formula; space group; system; theory; remark; reciprocal of the direction-averaged inverse hole effective mass [mₑ]
orthorhombic Cs5LiS6; Amm2; -; r2SCAN; doubtful; 2.741
monoclinic AlBN2; Cm; +1% biaxial strain in the (001) plane; PW91; doubtful; 0.984